First-principles data

Mn3Fe2Si3(10-10) (space group P6_3/mcm, #193) / r²SCAN / work function: 4.91 eV
VFe3Al2 (space group P-3m1), (11-20) surface / r²SCAN / work function: 4.69 eV
CaLu2Co9(10-11) (space group R-3m, #166) / r²SCAN / work function: 2.98 eV
Ta2Mo(001) (space group I4/mmm, #139) / r2SCAN+rVV10 / work function: 4.06 eV
RuAuSb6(010) (space group C2/m, #12) / r2SCAN+rVV10 / work function: 4.64 eV
BaAg2(10-11) (space group P6/mmm, #191) / r²SCAN / work function: 2.76 eV
Hf2Ti3Si4(20-1) (space group P2_1/c, #14) / r²SCAN / work function: 4.12 eV
Ca2Pd6Sb(331) (space group Fm-3m, #225) / r²SCAN / work function: 4.08 eV